Formula, System, Method, Remark, Result
clean silicon (100) surface with p(2×2) ordering of buckled dimers, "reaction Ge2H6 → GeH2(GeH3)* + H*, 1.18 nm² cell", optB88-vdW//r2SCAN+rVV10, r2SCAN+rVV10 missed its lab check on barriers; a lower path may exist, activation barrier (from the adsorbed state) 0.23 eV; transition-state energy (relative to the separated reactants) -0.53 eV
α-cristobalite SiO2(101) surface with a single-silanol density of 4.9 nm⁻², "reaction O-Hf(NEtMe)3* + H2O + H2O → O-Hf(NEtMe)2(OH)* + HNEtMe + H2O (co-reactant's ligand exchange; following O-H* + Hf(NEtMe)4 → O-Hf(NEtMe)3* + HNEtMe; the grafted Hf is bonded to one O and one OH of the surface), 1.63 nm² cell", r2SCAN+rVV10, this method missed its lab check on barriers, "activation barrier (from the adsorbed state) 0.35 eV; transition-state energy (relative to the separated reactants) -0.98 eV; reverse barrier (from the adsorbed products) 0.61 eV; overall barrier (largest rise from any state to a later one, desorption included) 1.19 eV"